DFT results

Crystal; Case; Functional; Remark; lg(r/s⁻¹) per free surface site, gas → TS, 1 Torr, 400 °C; lg(r/s⁻¹) per free surface site, gas → TS, 1 Torr, 600 °C; lg(r/s⁻¹) per free surface site, gas → TS, 1 Torr, 800 °C; lg(r/s⁻¹) per free surface site, gas → TS, 1 Torr, 1000 °C; log10 of the rate coefficient in s⁻¹ for crossing the barrier out of the adsorbed state at 400 °C; log10 of the rate coefficient in s⁻¹ for crossing the barrier out of the adsorbed state at 600 °C
otherwise H-covered Si(001)-2×1 with rebonded SB steps; reaction SiH2Cl2(g) → SiH2Cl* + Cl* (dissociative adsorption) at the two atoms of the upper terrace's last dimer (bare Si and bare Si), 4.73 nm² cell; transition-state theory on HSE06-D3(BJ)//r2SCAN+rVV10 with a ωB97M-V cluster correction; r2SCAN+rVV10 missed its lab check on barriers; 3.0; 2.7; 2.5; 2.4; 11.0; 11.2